DFT results

- gas-phase ion-pair formation e⁻ + nBuOH → nBu⁺ (rearranged) + OH⁻ + e⁻, parent molecule: 1-butanol: ωB97M-V//ωB97X-D3(BJ) (remark: not checked against measurements) thermochemical threshold energy at 0 K 9.22 eV
- gas-phase dissociative ionization e⁻ + GeH3(tBu) → GeH2(tBu)⁺ + H + 2 e⁻: B2GP-PLYP-D3(BJ)//ωB97X-D3(BJ) (remark: not checked against measurements) thermochemical threshold energy at 0 K 10.49 eV
- gas-phase negative ion formation via e⁻ + SiHCl → SiH + Cl⁻: CCSD(T)//ωB97X-D3(BJ) (remark: not checked against measurements) thermochemical threshold energy at 0 K 0.86 eV
- the gas-phase dissociative electron attachment e⁻ + GaF2(NH2) → GaF2 + NH2⁻: r2SCAN-D4//ωB97X-D3(BJ) (remark: not checked against measurements) thermochemical threshold energy at 0 K 2.94 eV
- gas-phase dissociative ionization e⁻ + GeCl2(NEt2) → GeCl2 + NEt2⁺ (rearranged) + 2 e⁻: r2SCAN-D4//ωB97X-D3(BJ) (remark: not checked against measurements) thermochemical threshold energy at 0 K 6.48 eV
- the gas-phase dissociative ionization e⁻ + Sn(NMe2)4 → Sn(NMe2)3 + NMe2⁺ + 2 e⁻: ωB97M-V//ωB97X-D3(BJ) (remark: not checked against measurements; a ground state's spin is unsure; the ion is taken intact, though it has a lower isomer) thermochemical threshold energy at 0 K 11.24 eV
- gas-phase negative ion formation via e⁻ + SeOCl → SeCl + O⁻: ωB97M-V//ωB97X-D3(BJ) (remark: not checked against measurements) thermochemical threshold energy at 0 K 2.37 eV
- gas-phase dissociative ionization e⁻ + AlMe2(OiPr) → AlMe(OiPr)⁺ + CH3 + 2 e⁻: r2SCAN-D4//ωB97X-D3(BJ) (remark: not checked against measurements) thermochemical threshold energy at 0 K 9.64 eV
- dissociative electron capture by gaseous NI3 to form atomic iodine and NI2⁻ (a loose cluster of fragments): CCSD(T)//ωB97X-D3(BJ) (remark: not checked against measurements) thermochemical threshold energy at 0 K -1.36 eV
- gas-phase dissociative electron attachment e⁻ + GeMe3(vinyl) → GeMe3⁻ + C2H3: r2SCAN-D4//ωB97X-D3(BJ) (remark: not checked against measurements) thermochemical threshold energy at 0 K 2.37 eV
- gas-phase dissociative electron attachment e⁻ + GaCl2(StBu) → GaCl(StBu) + Cl⁻: r2SCAN-D4//ωB97X-D3(BJ) (remark: not checked against measurements) thermochemical threshold energy at 0 K 0.59 eV
- H⁺ fragment ion production via e⁻ + BiH2 → BiH + H⁺ + 2e⁻ in the gas phase: CCSD(T)//ωB97X-D3(BJ) (remark: not checked against measurements) thermochemical threshold energy at 0 K 15.68 eV
- the gas-phase dissociative electron attachment e⁻ + SeCl(NEtMe) → Se(NEtMe)⁻ + Cl: CCSD(T)//ωB97X-D3(BJ) (remark: not checked against measurements) thermochemical threshold energy at 0 K 1.01 eV
- the gas-phase dissociative ionization e⁻ + HfF4(SMe2) → HfF4⁺ + Me2S + 2 e⁻: B2GP-PLYP-D3(BJ)//ωB97X-D3(BJ) (remark: not checked against measurements) thermochemical threshold energy at 0 K 15.11 eV
- gas-phase ion-pair formation e⁻ + SiBr(NMe2)3 → SiBr(NMe2)2⁺ + NMe2⁻ + e⁻: ωB97M-V//ωB97X-D3(BJ) (remark: not checked against measurements) thermochemical threshold energy at 0 K 9.46 eV
- gas-phase dissociative ionization e⁻ + Ru(EtCp)Me(CO)2 → RuMe(CO)2⁺ + EtCp + 2 e⁻: PBE0-D3(BJ)//ωB97X-D3(BJ) (remark: not checked against measurements) thermochemical threshold energy at 0 K 11.30 eV